AM05 run on Cs2Ge2Cl5Br in Cmmm finished: directional harmonic mean hole mass ⟨1/mh*⟩⁻¹ = 0.059 m_e
GGA-PBEsol run on Li2TaNbO6 in C2, +2% uniaxial strain along [010] finished: directional harmonic mean hole mass ⟨1/mh*⟩⁻¹ = 1.469 m_e, E_strained − E_unstrained = 2.165 meV/atom, uniaxial stress σ (positive in tension) = 3.299 GPa
GGA-PBEsol run on SnSiO4 in Cmmm, +2% biaxial strain in the (001) plane, other dimensions held finished: directional harmonic mean hole mass ⟨1/mh*⟩⁻¹ = 1.398 m_e, E_strained − E_unstrained = 11.26 meV/atom, mean in-plane stress σ∥ (positive = tensile) = 9.159 GPa
GGA-PBE run on SiGe5N8 in Pm, +0.8% [010] uniaxial strain (remark: doubtful) finished: directional harmonic mean hole mass ⟨1/mh*⟩⁻¹ = 1.698 m_e
GGA-PBE run on SnZrHfO6 in P3m1, external pressure of 2.5 GPa finished: directional harmonic mean hole mass ⟨1/mh*⟩⁻¹ = 0.992 m_e
GGA-PBE run on barium ditelluride (BaTe2) in I4/mcm, biaxially strained by +2% in the (001) plane, cell otherwise fixed finished: directional harmonic mean hole mass ⟨1/mh*⟩⁻¹ = 0.396 m_e, E_strained − E_unstrained = 6.784 meV/atom, mean in-plane stress σ∥ (positive = tensile) = 1.302 GPa
GLLB-SC run on ferroelectric LN, under biaxial strain of -1.5% in the (11-20) plane (remark: doubtful) finished: directional harmonic mean hole mass ⟨1/mh*⟩⁻¹ = 2.291 m_e
GGA-PBEsol run on SnCdGe2O7 in C2, under biaxial strain of -2.4% in the (001) plane finished: directional harmonic mean hole mass ⟨1/mh*⟩⁻¹ = 2.371 m_e, E_strained − E_unstrained = 7.698 meV/atom, mean in-plane stress σ∥ (positive = tensile) = -3.851 GPa
GGA-PBE run on SnZrSr2O6 in Pmm2 (remark: doubtful) finished: directional harmonic mean hole mass ⟨1/mh*⟩⁻¹ = 1.394 m_e
GGA-PBEsol run on SnHf3O8 in Amm2 finished: directional harmonic mean hole mass ⟨1/mh*⟩⁻¹ = 1.458 m_e
GGA-PBEsol run on Y2HfTiO7 in Cm, +1% biaxial strain in the (100) plane, other dimensions held finished: directional harmonic mean hole mass ⟨1/mh*⟩⁻¹ = 1.488 m_e, E_strained − E_unstrained = 1.887 meV/atom, mean in-plane stress σ∥ (positive = tensile) = 2.287 GPa
rSCAN run on 2H-SiC in P63mc, -1.5% uniaxial strain along [0001], other dimensions held finished: directional harmonic mean hole mass ⟨1/mh*⟩⁻¹ = 0.586 m_e; vs experiment: unstrained SiC (6H, P63mc): hole mass = 1 m_e
GGA-PBE run on Al2YLaO6 in I-42m, biaxially strained by +3% in the (100) plane, cell otherwise fixed finished: directional harmonic mean hole mass ⟨1/mh*⟩⁻¹ = 0.982 m_e
GGA-PBEsol run on GaIn3P4 in R3m, biaxially strained by -2.4% in the (0001) plane, cell otherwise fixed finished: directional harmonic mean hole mass ⟨1/mh*⟩⁻¹ = 0.163 m_e, E_strained − E_unstrained = 15.31 meV/atom, mean in-plane stress σ∥ (positive = tensile) = -4.423 GPa
GGA-PBE run on ScInN2 in R-3m finished: directional harmonic mean hole mass ⟨1/mh*⟩⁻¹ = 0.421 m_e, Voigt–Reuss–Hill shear modulus = 100.2 GPa, Young's modulus (Voigt–Reuss–Hill average) = 253.5 GPa, C11 = 357.0 GPa, C12 = 103.7 GPa
LDA run on ScInGa2O6 in P-3m1, +1.5% shear strain between [0001] and [1-100] finished: directional harmonic mean hole mass ⟨1/mh*⟩⁻¹ = 2.076 m_e